Calculated properties

| Compound | Symmetry | System | Theory | Remark | Result |
|---|---|---|---|---|---|
| 3C-SiC | F-43m | La on C's site, charge +3, La relaxed off the site, no free-carrier scattering | PBEsol (partly with r²SCAN force constants) + T-matrix and Boltzmann transport | the same calculation in r2SCAN missed its lab check on dopants that give free carriers; the defect's scattering is probably a little low; may not be converged in the phonon mesh; from a small supercell, whose images affect the defect strongly | lattice thermal conductivity at 300 K for a defect concentration of 1 × 10¹⁷ cm⁻³ 478 W/m·K; phonon thermal conductivity at 300 K and a defect density of 1 × 10¹⁸ cm⁻³ 443 W/m·K; κ$_{L}$ at 300 K with 1 × 10¹⁹ defects/cm³ 308 W/m·K; phonon thermal conductivity at 300 K and a defect density of 1 × 10²⁰ cm⁻³ 119 W/m·K |
| TiSi | Pnma | interstitial F, under 1 bar of F2, if no compound forms | r²SCAN | not checked against measurements | base-10 logarithm of the solid solubility of fluorine at 800 °C in atoms per matrix atom -2.1 |
| H-adsorbed Si(100) (θ = 6.8 H/nm², clean starting surface: p(2×2), buckled dimers) | - | periodic surface cell, 1.18 nm² in area | r²SCAN+rVV10 | from a provisional projection | ICOHP(H-Si), mean for added H bonded to 1 Si -6.10 eV; mean ICOBI per H–Si bond, added H with 1 Si neighbours 0.94 |
| reaction AlH(CH3CH(CH3)O)* → Al(CH3CH(CH3)O)* + H* on Al-terminated γ-TiAl(110) | - | - | optB88-vdW//rev-vdW-DF2 | the same calculation in rev-vdW-DF2 missed its lab check | reaction barrier measured from the adsorbed reactant 0.53 eV |
| beta-silicon nitride | - | C substituting for N adjacent to P substituting for Si (CN–PSi), charge +1, spin 1/2, on the N site with 3 Si at a mean 1.73 Å, about Cs symmetry, nucleus: Si with 3 N at 1.72 to 1.73 Å and 1 C at 1.84 Å, 1.84 Å from the atom with the most spin, mean of 2 alike | PBEsol on HSE06 geometries | the isotropic part lacks core polarization | ²⁹Si a$_{iso}$ 25.6 MHz; axial spin-dipolar term b of the ²⁹Si A-tensor (A∥ = a$_{iso}$ + 2b) 0.67 MHz |
| wurtzite GaN | P63mc | Ge on Ga's site next to a vacancy of Ga, charge +1, spin 3/2, about C1 symmetry, nucleus: Ga with 4 N at 1.93 to 1.94 Å, 1.94 Å from the atom with the most spin | r²SCAN on HSE06 geometries | the ground state is unsure; the isotropic part lacks core polarization; in a test radical the isotropic part was over 25% off the all-electron value | A$_{iso}$(⁶⁹Ga) -34.7 MHz; b(⁶⁹Ga) (axial hf term, A∥ = a + 2b) 1.02 MHz |
| gas-phase reaction CH3CH2SH + cyclo[OSiH2OSiH2OSiH2] → CH3CH2SSiH2OSiH2OSiH2OH | - | second reactant: a molecular model of a siloxane ring of three Si; surface modeled: silica | PW6B95-D3(BJ)//ωB97X-D3(BJ) | not checked against measurements | Δ$_{r}$H(298 K) 21.7 kJ mol⁻¹ |
| amorphous Al2O3 with 7.2 OH per nm² | - | surface O atom (bonded to H and Al, and to In of the adsorbate; level with the adsorbate-free surface's top heavy atom) beside intact adsorbed InMe3, coverage 0.90 per nm² | PBEsol ΔSCF on r²SCAN+rVV10 geometries | its lab check passed, but had no case like this; one small patch, and a learned potential made the glass; the surface is metastable, as it has a lower form; at best metastable, as a reacted form is lower; a bond of the surface opens | O 1s binding energy (referenced to the vacuum level of the adsorbate-free surface, calibrated to one measured line) 536.86 eV; binding energy offset of the oxygen 1s photoemission peak from the substrate's own peak 0.82 eV |
| gaseous Ir(Me-amd)(cod) | - | name: (1,5-cyclooctadiene)(N,N'-dimethylacetamidinato)iridium | binary-encounter-Bethe (BEB) theory on Hartree-Fock orbitals with an ωB97M-V threshold | not checked against measurements; Hartree-Fock's electronic state may differ from DFT's | maximum total electron-impact ionization cross section 40.5 Å²; electron kinetic energy at the ionisation cross-section peak (E$_{peak}$) 74 eV |
| alpha-quartz silicon dioxide | - | Ag at an interstitial site (Ag$_{i}$), charge 0, spin 1/2, about C2 symmetry, nucleus: O with 2 Si at 1.60 to 1.63 Å, 3.68 Å from the atom with the most spin, mean of 2 alike | HSE06 | this charge is never the stable one | ¹⁷O HFC principal value A$_{ii}$ (lowest in magnitude) -8.46 MHz; oxygen-17 hyperfine interaction tensor eigenvalue with the middle absolute value -8.55 MHz; largest-magnitude principal value of the ¹⁷O hyperfine tensor -13.0 MHz; A$_{iso}$^core(¹⁷O) 0.82 MHz |
| bare Ru(0001) | - | O atom (bonded to C, and to Ru of the surface) of intact adsorbed CF3COOH, coverage 0.99 per nm² | r²SCAN on r²SCAN+rVV10 geometries | - | O Bader charge (ground state) -1.08 e; Bader charge of O with the core hole (hole charge included) -0.71 e; Bader electron gain ΔN of the adsorbate in response to core ionization (overestimates the transferred charge) 0.66 |
| clean ZrN(100) surface with an adsorbed Ir_5 cluster | - | energetically best mounded or standing shape | r²SCAN+rVV10 | - | shortest intracluster Ir–Ir distance 2.60 Å; shortest interatomic distance to N in the surface 1.99 Å; net Bader charge of the cluster -2.74 e; net spin magnetization of the cluster by Hirshfeld partitioning 0.0 Bohr magnetons; cluster adhesion energy referenced to the unrelaxed gas-phase cluster in its supported shape (positive means bound) 16.89 eV |
| monoclinic HfO2 | P21/c | Al on Hf's site, charge 0, spin 1/2, about C1 symmetry, nucleus: O with 1 Al at 2.10 Å and 2 Hf at 2.29 Å, with the most spin | HSE06 | a lower, rearranged state exists | atomic p spin population ρ$_{p}$ (PAW sphere) 0.693 electrons |
| cubic boron nitride | - | F substituting for N (FN), charge state q = 0 | HSE06 (partly with r²SCAN force constants) + T-matrix and Boltzmann transport | the same calculation in r2SCAN missed its lab check; from a small supercell, whose images affect the defect strongly; rough, as a distortion around the defect is nearly unstable | defect concentration at which κ$_{latt}$(300 K) is 10% below its defect-free value 3.5e+18 cm⁻³; defect concentration at which κ$_{latt}$(300 K) is 50% below its defect-free value 5.2e+19 cm⁻³ |
| rutile TiO2 with 2 B for Ti and 1 O vacancy in 16 formula units | - | lowest arrangement found, stress-free, space group P1, the ideal rutile cell's axes a ≤ b | PBEsol | the same calculation in r2SCAN+rVV10 missed its lab check; the cell is polar, so this may be a frozen ferroelectric's response; undoped rutile TiO2 comes out much too soft | soft-mode frequency (E ∥ a) 80 cm⁻¹; soft-mode frequency along the b axis 80 cm⁻¹; soft-mode wavenumber along c 99 cm⁻¹; fractional soft-mode contribution to ε$_{ion}$ along a 0.13; b-axis soft-mode contribution normalized to the b-axis ionic dielectric constant 0.27; soft-mode dielectric strength normalised to the sum over all polar phonons (E ∥ c) 0.14 |
| β-Ga2O3 (C2/m) with Sb on 2.5% of the Ga sites (9.5×10²⁰ cm⁻³) | - | periodic array of neutral dopants, site beside 6 O, at the undoped r2SCAN lattice, site symmetry m, no spin-orbit coupling | LAK on r²SCAN geometries | not checked against measurements | conduction band velocity renormalization v/v$_{undoped}$ at the nominal Fermi level for one electron per dopant (corrected for Brillouin-zone folding) 0.93; unfolded CB spectral weight at E$_{F}$ assuming 1 e⁻ per dopant 84 %; Sb contribution to the conduction band at the energy reached by filling it with one electron per dopant 2.9 %; fraction of the conduction band on the replaced host atom prior to doping, at the filling level for one electron per dopant 1.3 % |
| the gas-phase dissociative ionization e⁻ + SiH(NCO) → SiH⁺ + NCO + 2 e⁻ | - | - | CCSD(T)//ωB97X-D3(BJ) | not checked against measurements | thermochemical reaction threshold ΔE(0 K) 12.61 eV |
| hexagonal TiOsP | P$\bar{6}$2m | r²SCAN geometry | LAK + Boltzmann transport with a constant mean free path | the same calculation in r2SCAN missed its lab check; so anisotropic that a polycrystal's value can lie far from the mean | apparent carrier conc. n$_{Hall}$ at 295 K (from magnitude of avg. R$_{H}$) 1.43 ×10²² cm⁻³; Hall-effect mobility at 295 K per nm of carrier mean free path 2.78 cm2/V·s |
| wurtzite GaN with Zr on 6.25% of the cation sites and compensating vacancies on 2.08% of the cation sites | - | stress-free, one quasi-random Ga44Zr3N48 cell, uniform polarization reversal through the layered hexagonal structure | r²SCAN | not checked against measurements | ferroelectric switching energy barrier 386.4 meV per formula unit; total energy change on polarization reversal with the dopant configuration frozen 2.1 meV per formula unit; ferroelectric polarization P$_{s}$ along c, half of the total reversal 2P_s 127.3 μC/cm2 |
| an isolated pair of neutral Si and Au atoms | - | lowest electronic state found, classical scattering by the repulsive part of the potential, by centre-of-mass energy | scalar-relativistic r²SCAN | not checked against measurements | momentum transfer cross-section σ$_{mt}$ at a collision energy of 100 eV 3.99 Å²; momentum transfer cross-section σ$_{mt}$ at a collision energy of 300 eV 2.52 Å²; momentum transfer cross-section σ$_{mt}$ at a collision energy of 1000 eV 1.33 Å²; momentum transfer cross-section σ$_{mt}$ at a collision energy of 3000 eV 0.671 Å² |
| gaseous AsOCl2 | - | name: dichlorooxoarsenic | ωB97M-V without VV10//ωB97X-D3(BJ) | - | dipole moment μ 2.06 D |
| MgF$_{2}$ (110) surface | - | reaction Mg* + 2 F* + Si(CH3)3(OCH3)(g) → Mg vacancy + MgF(OCH3)(g) + SiF(CH3)3(g) at a top Mg atom (originally bonded to 5 F), periodic surface cell, 1.58 nm² in area | ωB97M-V//r²SCAN+rVV10 | r2SCAN+rVV10 missed its lab check on which materials etch | energy change of the overall reaction per etched atom 6.09 eV |
| rutile stannic oxide | P4$_{2}$/mnm | Sb substituting for Sn (SbSn), charge state +1 | r²SCAN | - | off-center displacement of Sb 0.00 Å |
| A15 Ta$_{3}$Sb | - | r²SCAN geometry | r²SCAN | - | average Fermi velocity 4.11 ×10⁵ m/s |